r2SCAN+rVV10 predicts that chlorine substituting for sulfur (next to 3 Cd) in PbCd3S4 (space group Cm) (1 out of 16) (remark: doubtful: it includes the strain energy of another functional's geometry) has a ΔE_sub of 0.42 eV.